Simulation summary

1. Zr2VMo3N6 in P312: r2SCAN+SOC volume 10.5 Å³ per atom